Computed values

clean (001) surface of germanium with 2×1 periodicity, reaction Al (second layer) + Ge (top layer) → Al (top layer) + Ge (second layer) (direct exchange between the top two layers; the two bonded atoms swap places directly, with no adatom or vacancy to help), 2.56 nm² surface cell by transition-state theory on rev-vdW-DF2//r2SCAN+rVV10 (remark: not checked against measurements; its electronic state is in doubt) => base-10 logarithm of the barrier-crossing rate constant in s⁻¹ at 300 °C 6.0, base-10 logarithm of the barrier-crossing rate constant in s⁻¹ at 400 °C 7.2, base-10 logarithm of the barrier-crossing rate constant in s⁻¹ at 500 °C 8.0
MoO₂Br₂* → MoO₂Br* + Br* on O-precovered, Si-terminated tetragonal MoSi₂(112) (12.1 O/nm²), surface cell area 1.24 nm² by optB88-vdW//rev-vdW-DF2 (remark: this method puts whole depositions too far uphill; the surface itself rearranges; the layer rearranges into a higher form than its reference, and a lower one may exist; it may split as it lands; the layer has a lower arrangement that the search missed; may include a further rebuilding of the surface) => ΔE_rxn (species adsorbed separately) 0.14 eV